{"compound": "In2Ge2O7", "space_group": "Fd-3m", "method": "r2SCAN", "electronic permittivity by r2SCAN": 4.29}
{"compound": "dibarium nitride", "space_group": "P-3m1", "method": "r2SCAN+rVV10", "formation energy [eV per atom]": -0.6}